Q: What does r2SCAN+D3(BJ)-ATM give for a neutral K interstitial in CdK4Br6 (R-3c) (44-atom cell, from the pure elements) (remark: doubtful: it includes the strain energy of another functional's geometry)?
A: The E_f is 0.0 eV.

Task: estimate the r²SCAN result for Mg substituting for Zn in Sc3ZnN2 (P63/mmc) (1 in 8).
Answer: average DOS within approximately ±0.4 eV of the Fermi level 0.473 states/eV per atom

Q: What does r2SCAN+D3(BJ)-ATM give for Cd replacing Zn in Zn2Si3O8 (C2/m) (1 in 6)?
A: The theoretical largest energy gap near the Fermi level is 3.731 eV and the theoretical HOMO-LUMO gap is 3.731 eV.

Task: estimate the HSE06 result for CrSr2BaF8(1 1 0) surface (P-1) (10.6 Å film).
Answer: electron affinity 1.4 eV

Q: What does PET-OMat-S (machine-learned potential) give for CrMnRuSb (F-43m)?
A: The E_f is 0.0 eV per atom.

Task: estimate the GAM result for Ag3Ba5 (P63/mcm).
Answer: average DOS within approximately ±0.4 eV of the Fermi level 1.017 states/eV per atom

Q: What does PBEsol give for HgCuO2(0 1 0) surface (C2/m) (6.0 Å film)?
A: The average nearest-neighbor distance is 1.934 Å, the film thickness (nucleus to nucleus) is 4.130 Å and the shortest interatomic contact is 1.794 Å.

Q: What does PBEsol give for Ag replacing Ir in AuIrTi (C2/m) (1 in 12)?
A: The ΔE_sub is 1.0 eV.